{"compound": "Sc6CoPt5", "space_group": "#65", "method": "r²SCAN", "magnitude of m_s(Co) with SOC [Bohr magnetons]": 1.69}
{"compound": "Th2CuAuAl6", "space_group": "#99", "method": "r²SCAN", "σ_abs/V for a small spherical nanoparticle in water at λ = 400–700 nm [μm²/μm³]": 12, "σ_abs/V for a small spherical nanoparticle in water at λ = 700–1350 nm [μm²/μm³]": 4.2}